Simulation summary

HSE06 on r²SCAN geometries run on amorphous InGaZnO4, H atom (of a hydroxyl; nearest O at 0.985 and 1.76 Å; its O has Ga at 1.86 Å (which has 4 O), Zn at 2.04 Å (4 O), Zn at 2.48 Å (5 O)) at interstitial H (charge +1; as a hydroxyl; nearest metals Zn at 2.3 Å, Ga at 2.5 Å, Zn at 2.6 Å, Ga at 2.7 Å and Zn at 3.4 Å) (remark: such values missed their lab check, which had only other elements; a learned potential made the glass) finished: C_Q(²H) = 0.229 MHz, quadrupolar asymmetry parameter η_Q = 0.06
HSE06 on r²SCAN geometries run on amorphous indium-zinc oxide (1:3 In:Zn), In atom (bonded to 5 O; to 6 O without the defect; 2.42 Å from the defect) at an O vacancy holding one H (charge +1; as H on metal; the missing O was bonded to 1 In and 3 Zn; nearest metals Zn at 2.0 Å, Zn at 2.0 Å, In at 2.4 Å, Zn at 2.4 Å and Zn at 3.2 Å) (remark: such values missed their lab check, which had only other elements; a learned potential made the glass) finished: ¹¹⁵In quadrupole coupling C_Q (eQV_zz/h) = 325 MHz